Calculated properties

According to PBEsol, In_Sn in trigonal SnSi4C5 (P3m1) (1 out of 4) has a lattice parameter a of 3.166 Å, a unit-cell edge length c of 13.15 Å, an average of the 4 shortest interatomic distances from the doping site of 2.126 Å and a per-atom volume change ΔV/V0 of -0.210 %. According to PBEsol, rhombohedral AlInPAs (R3m) has a lattice parameter a of 4.087 Å and a unit-cell edge length c of 19.96 Å. According to r²SCAN, Sn_Bi in rhombohedral Al2BiScO6 (R3) (1 out of 4) has a lattice parameter a of 5.216 Å, a unit-cell edge length c of 13.18 Å, an average of the 6 shortest interatomic distances from the doping site of 2.269 Å and a per-atom volume change ΔV/V0 of -0.518 %. At the PBE level, Mn_Co (4-fold site) in tetragonal Co2Sr2O5 (P4/mmm) (Mn doping level: 25%) shows a lattice parameter a of 5.612 Å, a unit-cell edge length c of 3.634 Å, an average of the 4 shortest interatomic distances from the doping site of 1.888 Å and a per-atom volume change ΔV/V0 of 1.189 %. According to PBE, Fe_Co (site 2 of 2) in monoclinic Co2LiO4 (P2/m) (Fe doping level: 12.5%) has a lattice parameter a of 4.862 Å, a length of lattice vector b of 2.831 Å, a unit-cell edge length c of 5.161 Å, an average of the 6 shortest interatomic distances from the doping site of 1.880 Å and a per-atom volume change ΔV/V0 of 0.298 %. At the PBE level, N_O (4-fold site) in tetragonal TiZrHf2O8 (P-42m) (1 out of 16) shows a lattice parameter a of 5.091 Å, a unit-cell edge length c of 5.102 Å, an average nearest-neighbor distance at the doped site of 1.881 Å and a per-atom volume change ΔV/V0 of 0.681 %. At the rev-vdW-DF2 level, As_Te (next to 3 Nb) in hexagonal HfNbTe4 (P-6m2) (As doping level: 6.25%) shows a lattice parameter a of 3.787 Å, a unit-cell edge length c of 13.91 Å, an average of the 3 shortest interatomic distances from the doping site of 2.631 Å and a per-atom volume change ΔV/V0 of 0.936 %. According to PBE, a sheet of SnS has a lattice parameter a of 4.090 Å, a length of lattice vector b of 4.275 Å, a nearest-neighbor distance averaged over all atoms of 2.588 Å, an out-of-plane distance between the outermost atoms of 2.852 Å and an average distance d_avg from Sn to the 3 nearest atoms of 2.700 Å. At the PBE+D3(BJ) level, Pb_In (site 2 of 2) in monoclinic In2BiSbTe6 (Cm) (1 out of 6) shows a lattice parameter a of 7.468 Å, a length of lattice vector b of 4.313 Å, a unit-cell edge length c of 19.70 Å, an average of the 6 shortest interatomic distances from the doping site of 3.149 Å and a per-atom volume change ΔV/V0 of 0.334 %. According to r²SCAN, Ti substituting for Sc (site 1 of 3) in Sc3InAlN5 (Cm) (1 in 9) has a lattice parameter a of 9.896 Å, a length of lattice vector b of 4.467 Å, a unit-cell edge length c of 6.995 Å, an average of the 6 shortest interatomic distances from the doping site of 2.171 Å and a per-atom volume change ΔV/V0 of -1.194 %. According to PBE+D3(BJ), Br_Se (site 1 of 3) in trigonal MoWSe3Te (P3m1) (1 out of 12) has a lattice parameter a of 3.327 Å, a unit-cell edge length c of 13.01 Å, an average of the 3 shortest interatomic distances from the doping site of 2.633 Å and a per-atom volume change ΔV/V0 of -0.262 %. At the PBEsol level, triclinic Al2In2P3As (P1) (at a (001) biaxial strain of +0.5%, indices referred to the ordered structure's axes) shows a lattice parameter a of 4.070 Å, a length of lattice vector b of 6.975 Å and a unit-cell edge length c of 7.019 Å.